Computed values

Formula  Space group  System  Functional  Remark  Result
RhCo3  P6_3/mmc  neutral hydrogen interstitial defect (H_{i}), 24-atom cell, Co-rich growth conditions  BEEF-vdW  doubtful: it includes the strain energy of another functional's geometry  E_f 0.37 eV
Mg6YAg4  P-6m2  Li substituting for Mg (13-fold site), 1 in 18  PBEsol  -  ΔE_sub 0.10 eV
TaSeTe  P3m1  atomically thin sheet, 1L nanosheet  TM  doubtful  E_vac − E_F 4.67 eV
ScRhAu2  I4/mmm  substitutional zirconium impurity at the scandium site (Zr_{Sc}), 1 of 9 replaced  PBEsol  -  ΔE_sub -0.17 eV
CsHgBrI2  P21/m  (110) surface, 10.2 Å film  TASK  -  VBM depth below vacuum 6.78 eV
Ti3Mo2Si3C8  P3m1  substitutional gallium impurity at the silicon site (Ga_{Si}) (site 1 of 3), 16.7% Ga doping  OFR2  -  DOS within ~0.4 eV of E_F 0.340 states/eV per atom
Mg2GeO4  Fd-3m  substitutional lutetium impurity at the magnesium site (Lu_{Mg}), 1 of 8 replaced  MACE-MPA-0 (machine-learned potential)  -  ΔE_sub -0.55 eV
Fe2NiAs  I-4  (100) surface, 9.1 Å thick film  PBEsol  -  DOS within ~0.2 eV of E_F 0.919 states/eV per atom; spin polarization near E_F -42.90 %; maximum spin magnetic moment on a single atom 2.683 μ_B
Ti2IrAl3  P6_3/mmc  substitutional ruthenium impurity at the iridium site (Ru_{Ir}), 1 of 6 replaced  PET-OMat-S (machine-learned potential)  -  ΔE_sub 0.88 eV
Ni7As2Te  I4/mmm  (100) surface, 5.7 Å thick film  r²SCAN  -  E_surf 1.19 J/m2
Ag2HgSnSe2Te2  C2  substitutional cadmium impurity at the silver site (Cd_{Ag}), 1 of 8 replaced  r²SCAN+SOC  doubtful: it includes the strain energy of another functional's geometry  ΔE_sub -0.47 eV
La2CoPtGe4  Amm2  (010) surface, 6.4 Å film  HSE06  -  calculated E_gap 0.00 eV
Mg3Pd2In  P4/mmm  (110) surface, 6.6 Å thick film  rev-vdW-DF2  -  DOS within ~0.2 eV of E_F 0.308 states/eV per atom
Ga8As5N3  I4/mmm  -  PBEsol  -  cell volume per atom 15.6 A^3/atom
GaAlSb2  Pca21  (110) surface, 10.6 Å film  r²SCAN  -  VBM depth below vacuum 4.50 eV
HfIrRh2  P4/mmm  neutral O interstitial, 32-atom cell  HSE06  -  DOS within ~0.4 eV of E_F 0.468 states/eV per atom
TiNb  I4/mmm  -  HSE06  -  DOS within ~0.2 eV of E_F 1.341 states/eV per atom
tetragonal AgTaO3  -  (100) surface, 11.0 Å thick film  HSE06  -  calculated E_gap 3.87 eV
Hf4ZrS5Se5  Cm  substitutional bismuth impurity at the selenium site (Bi_{Se}) (site 5 of 5), 1 of 10 replaced  HSE06+D3(BJ)  -  calculated gap between the highest occupied and lowest unoccupied levels 0.000 eV
Ba3NiO4  R-3c  substitutional iridium impurity at the nickel site (Ir_{Ni}), 1 of 4 replaced  r²SCAN  -  total magnetization of the cell 7 μ_B
Ba3MoO6  C2/m  substitutional strontium impurity at the barium site (Sr_{Ba}) (6-fold site), 1 of 12 replaced  HISS  -  calculated width of the largest electronic gap close to E_F 3.962 eV; calculated gap between the highest occupied and lowest unoccupied levels 3.962 eV
Ba5Ca  Amm2  (010) surface, 8.5 Å thick film  BEEF-vdW  doubtful: the cells may differ in a second way, such as a distortion that only some of them made, so their differences needn't come from the stated change  DOS within ~0.2 eV of E_F 1.671 states/eV per atom
Sr2IrPt3Ga4  P-4m2  neutral missing gallium atom (v_{Ga}) (site 3 of 3), 30-atom supercell  r²SCAN  -  DOS within ~0.4 eV of E_F 0.368 states/eV per atom
Mn3NiSe6  R-3  -  HSE06  doubtful  maximum spin magnetic moment on a single atom 3.896 μ_B